With DFT-HSE06, we obtain for Te6TiVZr in Cm (constrained to the HfZrVTe6 lattice) a magnetic moment per atom of 0.20 Bohr magnetons per atom.
Calculations on Ge2NbTa2 in P4/mbm with r2SCAN+SOC yield a volume per atom of 16.6 Å³ per atom.
Calculations on SnTi3 in Cmcm (under +2.25% shear between [100] and [010]) with DFT-r2SCAN yield an average distance from each atom to its closest neighbor of 2.816 Å, a minimum distance from Sn to its nearest neighbors of 2.861 Å and a distance from Sn to its farthest first-shell neighbor of 3.084 Å.
Calculations on SbNO in I212121 with r2SCANh yield a calculated smallest direct gap of 2.796 eV.